DFT results

- bare W(110), ordered monolayer of the carboxylic acid C3H6O2 (R-COOH → RCOO* + ½ H2, R = ethyl), 4.72 molecules per nm², 1 per cell: rev-vdW-DF2 (remark: not checked against measurements) reaction energy per molecule (from the uncoated surface and the gas, negative if favourable) -2.30 eV, reaction energy per area (from the uncoated surface and the gas, negative if favourable) -10.9 eV/nm², work function of the uncoated surface 5.10 eV
- Ru(Me-amd)2(CO)2 adsorbed on Ru(0001), Me-amd: N,N'-dimethylacetamidinate: optB88-vdW//rev-vdW-DF2 (remark: the same calculation in rev-vdW-DF2 missed its lab check) adsorption energy (negative if bound) -3.50 eV, formation energy (against Ru(s), CH4(g), NH3(g), H2O(g) and H2(g)) 9.18 eV
- the gas-phase dissociative electron attachment e⁻ + RhOI → RhI⁻ + O: CCSD(T)//ωB97X-D3(BJ) (remark: not checked against measurements; some of this molecule's thresholds have a large triples correction; spin-contaminated) thermochemical threshold energy at 0 K 2.19 eV
- bare a-InGaZnO<sub>4</sub>, reaction NH3 → NH2* + H* (dissociative adsorption), periodic cell with a 1.16 nm² cross section: r2SCAN+rVV10 (remark: one patch of a glass that a learned potential made) H-O distance at the transition state (a bond that the reaction forms) 0.98 Å, N-Zn distance at the transition state (a bond that the reaction forms) 1.93 Å, H-N distance at the transition state (a bond that the reaction breaks) 2.04 Å
- WO<sub>3</sub> (P2<sub>1</sub>/c), substitutional hydrogen on the oxygen site (H<sub>O</sub>), at the 4e position coordinated by 2 W atoms, mean bond length 1.91 Å, optimal growth conditions for incorporation, with H and O chemical potentials of -0.71 and -2.3 eV referenced to the pure elements: r2SCAN with HSE06 band edges + a hydrogenic model with r2SCAN's band mass (remark: a lower state may be missing; not checked against measurements) formation energy with Fermi level at valence band top (charge 0) 2.26 eV
- wurtzite Al0.75Sc0.25N with Y on 16.7% of the cation sites, stress-free, one quasi-random Al28Sc12Y8N48 cell: DFT-PBEsol longitudinal sound speed along c at open circuit 7.75 km/s
- 5-cation-layer free-standing (111) slab of cubic P-43m HfO<sub>2</sub>, O → NH substitution, 2 per 44 Å² on each side: r2SCAN+rVV10 (remark: not checked against measurements; the film left that phase as it relaxed, and what it became depends on the search; sensitive to the arrangement of H) mean bond length of O bound to 3 cations (at the face with the higher vacuum level) 2.14 Å, mean Bader charge of O bound to 3 cations (at the face with the higher vacuum level) -1.33 e, mean bond length of O bound to 4 cations (at the face with the higher vacuum level) 2.20 Å, mean Bader charge of O bound to 4 cations (at the face with the higher vacuum level) -1.32 e
- SiH<sub>2</sub>(SiH<sub>3</sub>)-Br + HF<sub>2</sub>⁻ (Si-Br cleavage in water, cluster model of halogen-etched Si), associative attack at 1 molar etchant, with 3 more water molecules included explicitly: LC-ωPBE-D3(BJ)/SMD//B3LYP-D4 (remark: this method missed its lab check; no saddle was found, so a constrained structure stands in for it; in ωB97M-V/SMD it lies below a neighboring minimum, so is no barrier from that side) Gibbs energy of the first transition state relative to the separated reactants (Si-F forms, 25 °C) 28.7 kJ/mol
- CuAl<sub>2</sub> (I4/mcm), interstitial C paired with interstitial H, theta phase, 96-site supercell, separated by 1.13 Å with 2 neighboring host atoms in common, C and H adjacent to 4 and 2 Al respectively: DFT-r2SCAN (remark: not checked against measurements) binding energy (positive if they attract) -0.609 eV
- a-SiO<sub>2</sub> with 4.1 surface OH sites per nm², band of the symmetric Si-Cl stretch of Cl bonded to Si (mixed with the motion of the slab's own bonds; skeletal bend at Si bonded to three Cl and O; one mode per cell) at the reacting site before the step O-H* + O-SiCl3* → (O)2SiCl2* + HCl (earlier: SiCl4 binds at O-H and loses Cl as HCl), lateral cell size 1.5 nm²: rev-vdW-DF2 (remark: one small patch, and a learned potential made the glass) mean length of the stretching bonds 2.036 Å
- Mo(110), with half a layer of O in threefold hollows (2×1), after adsorbing 3.6 F per nm², removal of one surface atom as MoO2F2(g), 1.12 nm² cell: RPBE//r2SCAN+rVV10 (remark: not checked against measurements; an upper bound) removal energy (at the easiest site found, with any ligands taken from the surface) 4.52 eV
- In<sub>2</sub>O<sub>3</sub> (amorphous), O atom (bonded to 3 In; 3.81 Å from the defect) (the lower in coupling of 2 such) at interstitial H (charge -1; as a hydroxyl; nearest metals In at 2.6 Å, In at 2.7 Å, In at 2.8 Å, In at 2.8 Å and In at 3.1 Å): DFT-r2SCAN (remark: such values missed their lab check; a learned potential made the glass; it may ionize in a larger cell; metals trap two of the electrons, and in HSE06 such forms are almost never as stable as charge +1; includes a lasting rearrangement of the glass) quadrupole coupling C_Q of ¹⁷O 3.31 MHz, field-gradient asymmetry η 0.32
- amorphous ternary oxide containing indium and zinc in a mole ratio of 1 to 1, In atom (with a share of the trapped electrons; neighbours O at 2.16, 2.21 and 2.26 Å; nearest metal Zn at 2.74 Å; 2.02 Å from the defect) at an O vacancy (charge 0; the missing O was bonded to 3 In and 1 Zn; nearest metals Zn at 1.8 Å, In at 2.0 Å, In at 2.5 Å, In at 2.7 Å and Zn at 2.8 Å): r2SCAN ΔSCF (remark: not checked against measurements; a learned potential made the glass) core-level In 3d binding-energy shift (relative to its element's mean in the defect-free film) -0.35 eV
- TiN(111), with a full layer of O in the places of the next N, and H on one O in three, etch step *Ti + *OH + HBr(g) → *Ti-Br + H2O(g) (HBr turning OH into H2O), lateral cell area of 0.93 nm²: r2SCAN+rVV10 (remark: not checked against measurements) reaction energy (from the separated reactants to the separated products) 0.11 eV
- β-Si3N4(0001) with 6.0 NH2 and 6.0 NH per nm², reaction N-H* + HfCp(NMe2)3 → N-Hf(NMe2)3* + CpH (first ligand exchange), 1.50 nm² cell: RPBE//r2SCAN+rVV10 (remark: not checked against measurements) adsorption energy before reaction (negative if bound) 0.46 eV, reaction energy (from the separated reactants to the separated products) 0.87 eV, reaction energy (from the separated reactants to the separated products, at the best site found) 1.12 eV, reaction energy (from the separated reactants to the adsorbed products, before desorption) 1.18 eV, desorption energy of the gaseous product -0.31 eV
- Σ83 (735)[11-2] symmetric tilt grain boundary in rock-salt MgO: DFT-r2SCAN (remark: from thin grains and few k-points, so it can be tenths of an eV off; the two grains' band edges are offset, which narrows the gap) highest occupied level relative to the bulk valence band maximum 0.40 eV, lowest empty level relative to the bulk conduction band minimum -1.46 eV